First-principles data

Compound & Symmetry & Case & Functional & Result \\
\hline
ZnZr3 & P4/mmm & spin-orbit: if heavy & r2SCAN meta-GGA & logarithmic mean energy of the phonons that couple in r2SCAN, with any correction for spin-orbit coupling 12.2 meV; London penetration depth without defects in r2SCAN, with any correction for spin-orbit coupling 60 nm; coherence length without defects in r2SCAN, with any correction for spin-orbit coupling 71 nm; spread of the superconducting gap over the Fermi surface in r2SCAN, with any correction for spin-orbit coupling 34 %; product of λ and the phonons' mean square energy in r2SCAN, with any correction for spin-orbit coupling 165 meV² \\
SnCdAgNaSe4 & I-4 & temperature: 300 & Boltzmann equation in PET-MAD, on a structure that the potential relaxed and DFT didn't & mean lattice thermal conductivity at 300 K by the Boltzmann equation in a learned potential 0.48 W/(m K); lattice thermal conductivity in its best direction at 300 K by the Boltzmann equation in a learned potential 0.49 W/(m K); lattice thermal conductivity in its worst direction at 300 K by the Boltzmann equation in a learned potential 0.47 W/(m K); ratio of the best direction's lattice thermal conductivity to the worst's at 300 K by the Boltzmann equation in a learned potential 1.06; mean lattice thermal conductivity with one isotope of each element at 300 K by the Boltzmann equation in a learned potential 0.48 W/(m K); mean width of the phonons, as a share of their frequency, at 300 K by the Boltzmann equation in a learned potential 6.37 % \\